Computed values

According to PBE+D3(BJ), trigonal gold yttrium sulfide AuYS₂ (P3m1) has a volume of 23.6 Å³/atom.

According to PET-OMat-S (machine-learned potential), TaNbN2 (P-6m2) has an elastic constant C44 of 194.0 GPa, a Poisson's ratio (Hill average) of 0.231, a longitudinal speed of sound in a polycrystal of 7.396 km/s, a transverse speed of sound in a polycrystal of 4.376 km/s and an elastic Debye temperature of 648.4 K.

At the r2SCAN level, monoclinic ordered Mg₀.₂₅Cd₀.₅Zn₀.₂₅Te (Cm) (applied [100]–[010] shear of +4.5%) shows a hole mass (harmonic mean over directions) of 0.295 m_e, an energy relative to the unstrained cell of 2.514 meV/atom and a shear stress of 0.539 GPa.

According to PBE, trigonal ordered In₀.₅Ga₀.₅P₀.₅As₀.₅ (P3m1) (under uniaxial strain of -2% in the [0001] direction) has a mean transverse strain of 0.400 %.

According to AM05, barium monoferrite (BaFe₂S₄) has a net moment of 0.00 μB/atom.

According to r2SCAN, monoclinic cadmium iron aluminum oxide CdFe₂Al₂O₇ (C2/c) has a largest spin moment on one atom of 3.960 μB.

According to PBEsol, an isolated sheet of ordered Al₀.₆₂₅Ga₀.₃₇₅Te₀.₅Se₀.₅ (+0.8% equibiaxial in-plane strain) has an energy relative to the unstrained cell of 0.854 meV/atom and a mean in-plane stress, positive in tension of 0.628 N/m.

At the PBE level, Pb2ZrHfO6 (Pmm2) shows an energy of formation of -2.54 eV/atom.

According to PBE, tetragonal strontium magnesium tungstate (I4/m) (pressure: 5 GPa) has a volume of 12.3 Å³/atom.

At the PBE level, CsLaNF (R3m) (-3% uniaxial strain along [11-20]) shows a lattice constant c of 21.64 Å, a density of 5.557 g/cm³, a mean distance to the nearest neighbour of 2.653 Å, a shortest distance from La to its first shell of neighbours of 2.386 Å, a longest distance from La to its first shell of neighbours of 2.415 Å and a mean transverse strain of 0.884 %.

At the B3LYP level, In2NP (P3m1) (remark: doubtful: the k-mesh, or the interpolation on it, may be too coarse) shows a theoretical band gap of 0.46 eV.

At the PBEsol level, trigonal TaSi₂C₃ (P3m1) shows a density of states within about 0.4 eV of the Fermi level of 0.209 states/eV per atom.

According to PBE, tetragonal ordered Ga₀.₂Al₀.₈P (I4̄m2) (-0.5% isotropic strain within the (001) plane) has a theoretical smallest direct gap of 1.712 eV.

At the PBEsol level, rhombohedral calcium lanthanum iron oxide CaLa₂FeO₆ (R3̄) shows a lattice constant a of 5.765 Å, a lattice constant c of 13.22 Å, a density of 6.151 g/cm³, a mean distance to the nearest neighbour of 2.025 Å, a shortest distance from Fe to its first shell of neighbours of 1.891 Å and a longest distance from Fe to its first shell of neighbours of 1.891 Å.

At the LDA level, IrAg2NiAl4 (Pmm2) (remark: doubtful: it includes the strain energy of another functional's geometry) shows an energy of formation of -0.42 eV/atom.

At the HSE06 level, a sheet of SnSb2Te4 (remark: doubtful: the step to a band edge, which was taken from another method's bands, may not hold here) shows a theoretical smallest direct gap of 0.947 eV.